Hf2V2C3N (Pmmm), neutral H interstitial, 32-atom cell / rev-vdW-DF2 / N(E) within ~0.4 eV of E$_{F}$: 0.483 states/eV per atom